Compound; Symmetry; System; Theory; Result
Cu5Zn; P-3m1; (11-20) in-plane biaxial strain of +1.2%; PBEsol; "density of states within about 0.2 eV of the Fermi level 0.296 states/eV per atom; energy relative to the unstrained cell 2.086 meV/atom; mean in-plane stress, positive in tension 2.727 GPa"
InGaZnO4; R3m; -1.5% uniaxial strain along [0001]; PBEsol; volume 11.7 Å³ per atom